Simulation summary

formula & system & functional & remark & E_ads of the unreacted molecule (negative = bound) [eV] & E_rxn (separated products vs. separated reactants) [eV] & energy of reaction from isolated reactants to adsorbed products, before any product desorbs [eV] & desorption energy of the gaseous product [eV] \\
\hline
H-terminated Si(001)-(2×1) with rebonded SB steps & reaction BCl3(g) + H* → BCl2* + HCl(g) (exchange with a surface group; the two bonds swap partners) at a surface Si atom that is rebonded to a step, in-plane supercell area 4.73 nm² & HSE06-D3(BJ)//r2SCAN+rVV10 & not checked against measurements & -0.40 & 0.54 & 0.26 & 0.28 \\